First-principles data

compound & case & theory & remark & Sb 3d core-level shift relative to the perfect crystal [eV] \\
\hline
GaSb-I & S$_\text{Sb}$, charge +1, atom: Sb with 4 Ga at 2.65 to 2.68 Å, 4.3 Å from the defect & PBEsol ΔSCF on r²SCAN geometries & such values missed their lab check, which had only other elements; one k-point can split like atoms by about 0.3 eV & 0.20 \\